Within PBEsol, Fe$_{2}$Co (P-3m1) is found to have a Debye temperature (elastic) of 525.5 K.
PtPd$_{6}$Ag$_{2}$ (C2/m) was studied in PBEsol, where its Debye temperature (elastic) equals 285.8 K.
Within PET-MAD-S 1.6 (machine-learned potential), Y6AsS5 (C2/m) is found to have a Debye temperature (elastic) of 349.5 K.
Within PBEsol, Y$_{4}$AlSe$_{2}$ (Cmcm) is found to have a Debye temperature (elastic) of 275.4 K.
Mg$_{2}$PdAu$_{8}$ (C2/m) was studied in PBEsol, where its Debye temperature (elastic) equals 209.5 K.
NaLiMgCoF$_{6}$ (R3) was studied in MACE-MPA-0 (machine-learned potential), where its Debye temperature (elastic) equals 481.0 K.
Within PBEsol, YWO$_{4}$ (Cmmm) is found to have a Debye temperature (elastic) of 448.5 K.
Within MACE-MPA-0 (machine-learned potential), Mg$_{3}$HfTi$_{2}$Pd$_{6}$ (Cmmm) is found to have a Debye temperature (elastic) of 237.8 K.
Within r2SCAN, LuSi (P2$_{1}$/m) is found to have a Debye temperature (elastic) of 360.5 K.
Ba$_{2}$CuAsO (P2$_{1}$/m) was studied in r2SCAN, where its Debye temperature (elastic) equals 254.0 K.
Within PBEsol, ZnSiSb2 (I-42d) is found to have a Debye temperature (elastic) of 274.8 K.
Ti$_{2}$TaRu$_{3}$ (Cmmm) was studied in PBEsol, where its Debye temperature (elastic) equals 422.6 K.
Pu2TaRh9 (P-3m1) was studied in r2SCAN, where its Debye temperature (elastic) equals 351.2 K.
Cs$_{4}$IrSO$_{3}$ (Cm) was studied in SevenNet-0 (machine-learned potential), where its Debye temperature (elastic) equals 129.1 K.
Within PBEsol, Nb$_{3}$WMo$_{2}$ (Cmmm) is found to have a Debye temperature (elastic) of 367.8 K.
Within PET-OMat-S (machine-learned potential), Ti3FeCoZn (I4/mmm) is found to have a Debye temperature (elastic) of 408.2 K.
TaAgPt3 (Cm) was studied in EAM (force field), where its Debye temperature (elastic) equals 163.9 K.
Within PBEsol, Ta3WMo (C2/m) is found to have a Debye temperature (elastic) of 289.4 K.
Within PBEsol, La2OSe2 (Cmc21) is found to have a Debye temperature (elastic) of 243.9 K.
Within PBEsol, Pt$_{2}$Cu$_{5}$ (C2/c) is found to have a Debye temperature (elastic) of 299.0 K.
Sc$_{2}$C$_{3}$N$_{6}$ (C2/m) was studied in MACE-MPA-0 (machine-learned potential), where its Debye temperature (elastic) equals 640.9 K.
Within MACE-MPA-0 (machine-learned potential), Sn$_{3}$Ge$_{4}$ (C2/m) is found to have a Debye temperature (elastic) of 199.8 K.
Y$_{3}$Sc$_{7}$ (C2/m) was studied in PBEsol, where its Debye temperature (elastic) equals 283.8 K.
PdCuSn$_{2}$ (P-3m1) was studied in PBEsol, where its Debye temperature (elastic) equals 248.5 K.
Ba$_{4}$SbBr$_{5}$ (C2/m) was studied in PBEsol, where its Debye temperature (elastic) equals 129.5 K.
ZrPd$_{2}$Cu (Pmmn) was studied in PBEsol, where its Debye temperature (elastic) equals 337.1 K.
Within MACE-MPA-0 (machine-learned potential), RhPt$_{2}$CuNi$_{4}$ (I4/mmm) is found to have a Debye temperature (elastic) of 380.4 K.
ScGa$_{2}$F$_{9}$ (P-3m1) was studied in PET-MAD-S 1.6 (machine-learned potential), where its Debye temperature (elastic) equals 537.4 K.
Within r2SCAN, Ti$_{3}$MoZn$_{2}$ (Cmmm) is found to have a Debye temperature (elastic) of 366.4 K.
Ru$_{2}$Rh$_{3}$Pt$_{2}$ (C2/m) was studied in r2SCAN, where its Debye temperature (elastic) equals 451.7 K.
Fe2Co5Pd5 (C2/m) was studied in PET-OMat-S (machine-learned potential), where its Debye temperature (elastic) equals 361.0 K.
Within SevenNet-l3i5 (machine-learned potential), Ni$_{2}$AlSi$_{3}$ (C222$_{1}$) is found to have a Debye temperature (elastic) of 411.4 K.